DFT results

## clean Al(111), surface Al atom (bonded to 9 Al, and to F of the adsorbate; 0.2 Å above the adsorbate-free surface's top heavy atom) beside reacted hexafluorobutadiene (split into 2 × F (on Al) and C4F4 (on Al)), adsorbed at a surface density of 0.91 × 10¹⁴ per cm²
PBEsol ΔSCF on r2SCAN+rVV10 geometries results
remark: its lab check passed, but had no case like this; other products may be lower
binding energy of the Al 2p3/2 photoemission line (zero at the Fermi level, calibrated using one measured line): 72.86 eV
Al 2p3/2 CLS relative to the substrate component: 0.22 eV

## hydroxylated α-Al2O3(0001), with 15.3 bridging OH per nm², Al atom (in C4H13AlN; bonded to 2 H and N, and to 2 O of the surface) of the adsorbed product of the step O-H* + AlH3(NEtMe2) → O-AlH2(NEtMe2)* + H2, coverage 0.73 per nm²
PBEsol ΔSCF on r2SCAN+rVV10 geometries results
remark: its lab check passed, but had no case like this; its calibration, in a metal, may not carry over; the product may have lower forms
BE(Al 2p3/2) relative to E_vac of the surface prior to adsorption (single-line experimental calibration): 77.20 eV